Simulation summary

Task: estimate the DFT-PBEsol result for the (11-20) surface of MgCd3ZnTe5 [R3m] (6.8 Å film).
Answer: average nearest-neighbour interatomic distance 2.713 Å, vertical distance between the film's topmost and bottommost nuclei 5.017 Å and smallest interatomic separation 2.577 Å

Task: estimate the DFT-PBEsol result for a (010)-oriented ordered Sc0.6In0.2Al0.2N surface [Cm] (thickness t = 6.7 Å).
Answer: average nearest-neighbour interatomic distance 2.128 Å, vertical distance between the film's topmost and bottommost nuclei 4.537 Å and smallest interatomic separation 2.022 Å

Task: estimate the DFT (LDA) result for a (110)-oriented tetragonal tungsten silicide surface [I4/mmm] (thickness t = 6.8 Å).
Answer: average nearest-neighbour interatomic distance 2.513 Å, vertical distance between the film's topmost and bottommost nuclei 4.603 Å and smallest interatomic separation 2.483 Å

Task: estimate the DFT-PBE result for a (010)-oriented Lu2InAl2As surface [Amm2] (thickness t = 6.3 Å).
Answer: average nearest-neighbour interatomic distance 2.832 Å, vertical distance between the film's topmost and bottommost nuclei 6.353 Å and smallest interatomic separation 2.703 Å